Calculated properties

hexagonal Gd3MnGaS7 [P63, #173] by DFT-r2SCAN -> mean portion of the total spin magnetic moment assigned to each Gd atom 6.99 μB, mean portion of the total spin magnetic moment assigned to each Mn atom 4.76 μB